* TaCu5 (C2/m): GGA-PBEsol lowest Γ-point phonon frequency excluding acoustic modes (imaginary reported as negative) 83.22 1/cm
* Mn2Co2Ni5 (C2/m): MEAM (force field) lowest Γ-point phonon frequency excluding acoustic modes (imaginary reported as negative) 165.4 1/cm
* wurtzite HgTe: PET-MAD-S 1.6+D3(BJ) (machine-learned potential) lowest Γ-point phonon frequency excluding acoustic modes (imaginary reported as negative) 20.41 1/cm
* MgIn2AlSn2 (Ibam): PET-OMat-S (machine-learned potential) lowest Γ-point phonon frequency excluding acoustic modes (imaginary reported as negative) 20.84 1/cm
* cubic NbNaO₃, external pressure of 8 GPa: PET-OMat-S+D3(BJ) (machine-learned potential) lowest Γ-point phonon frequency excluding acoustic modes (imaginary reported as negative) -143.3 1/cm
* Ga₂Ti₆O (No. 225): HSE06 lowest Γ-point phonon frequency excluding acoustic modes (imaginary reported as negative) 161.7 1/cm
* TiS₂, 2D form, +1% equibiaxial in-plane strain: GFN1-xTB (tight binding) lowest Γ-point phonon frequency excluding acoustic modes (imaginary reported as negative) 188.2 1/cm
* double perovskite UMgBa₂O₆, (111) in-plane biaxial strain of +3%: r²SCAN lowest Γ-point phonon frequency excluding acoustic modes (imaginary reported as negative) -55.38 1/cm, average high-frequency dielectric constant 4.025, directionally averaged long-wavelength refractive index 2.006, optical birefringence (extraordinary minus ordinary) -0.011
* MgIn2GaSn2 (Ibam): PET-OMat-S (machine-learned potential) lowest Γ-point phonon frequency excluding acoustic modes (imaginary reported as negative) 23.06 1/cm
* AlGaNi₂Sr (No. 119): GGA-PBEsol lowest Γ-point phonon frequency excluding acoustic modes (imaginary reported as negative) 132.2 1/cm
* NbTi₃O₈ (No. 65): MACE-MPA-0 (machine-learned potential) lowest Γ-point phonon frequency excluding acoustic modes (imaginary reported as negative) -274.4 1/cm
* Bi₂Hf₃Sb (No. 63): MACE-MPA-0 (machine-learned potential) lowest Γ-point phonon frequency excluding acoustic modes (imaginary reported as negative) 30.63 1/cm
* ScLiSe₂ (No. 156): GGA-PBEsol lowest Γ-point phonon frequency excluding acoustic modes (imaginary reported as negative) 109.2 1/cm, average high-frequency dielectric constant 7.254, directionally averaged long-wavelength refractive index 2.693
* C₁₂H₈AgN₅O₃ (No. 5), external pressure of 2 GPa: r2SCAN+D3(BJ) lowest Γ-point phonon frequency excluding acoustic modes (imaginary reported as negative) 22.82 1/cm
* CaNi3Si2 (P6/mmm): GGA-PBEsol lowest Γ-point phonon frequency excluding acoustic modes (imaginary reported as negative) 91.59 1/cm
* Ti3Co4Rh (R-3m): GGA-PBEsol lowest Γ-point phonon frequency excluding acoustic modes (imaginary reported as negative) 121.4 1/cm
* AgCo₄Ir (No. 156): MACE-MPA-0 (machine-learned potential) lowest Γ-point phonon frequency excluding acoustic modes (imaginary reported as negative) 43.24 1/cm
* C7H4I2O (P21): rVV10 lowest Γ-point phonon frequency excluding acoustic modes (imaginary reported as negative) 13.65 1/cm
* CuIr₄ (No. 87): MACE-MPA-0 (machine-learned potential) lowest Γ-point phonon frequency excluding acoustic modes (imaginary reported as negative) 108.3 1/cm
* Fe₃Rh (No. 59): GGA-PBEsol (remark: doubtful) lowest Γ-point phonon frequency excluding acoustic modes (imaginary reported as negative) 144.5 1/cm
* PtSnS₄ (No. 156): rev-vdW-DF2 lowest Γ-point phonon frequency excluding acoustic modes (imaginary reported as negative) 30.40 1/cm
* C₆H₁₅Cl₃CuN₂O (No. 33): r2SCAN+D3(BJ) lowest Γ-point phonon frequency excluding acoustic modes (imaginary reported as negative) 36.19 1/cm
* Pd6TlSb (P4/mmm): PET-OMAD-S (machine-learned potential) lowest Γ-point phonon frequency excluding acoustic modes (imaginary reported as negative) 71.51 1/cm
* HgPd₇ (No. 225): GFN1-xTB (tight binding) lowest Γ-point phonon frequency excluding acoustic modes (imaginary reported as negative) 54.91 1/cm